When the (0001) face of hexagonal NiO2 (nickel dioxide) (No. 186) (O-terminated, with Ni beneath) is calculated with r2SCAN+U+rVV10, the average surface energy is 0.20 J m⁻², the E_cleav is 25.4 meV/Å^2 and the tensile surface stress averaged over both faces and all in-plane directions is 0.2 N/m.
When orthorhombic calcium platinum oxide Ca2PtO4(100) (No. 55) (O-terminated, with O and Ca beneath) is calculated with r²SCAN, the outward shift δz of outer O atoms with respect to mid-slab is -0.15 Å.
When hexagonal lithium strontium phosphide LiSrP(0001) (No. 194) (terminated by a half layer of LiP, with Sr beneath, from the bulk band edges) is calculated with r²SCAN, the electron affinity χ is 2.32 eV.
We ran r2SCAN+rVV10 on tetragonal Al2GeTe(001) (No. 122) (terminated by a half layer of Al, with GeTe beneath, from the bulk band edges) and found that its ionisation energy is 5.09 eV.